Calculated properties

Within LDA, Sn₂PtS₃Se₃ (Cm) (remark: doubtful: it relaxed to a cell whose proportions differ from the given one's by over 8%) is found to have a formation energy of -0.5 eV/atom.